With LAK on r²SCAN geometries, we obtain for an O atom (bonded to 1 In and 3 Zn at 1.88 to 2.17 Å) in amorphous InGaZnO4 with a low mass density of 5.24 g cm⁻³ (pristine structure from quench run 1) (remark: such values missed their lab check; a learned potential made the glass) a quadrupole coupling C_Q of ¹⁷O of 1.34 MHz.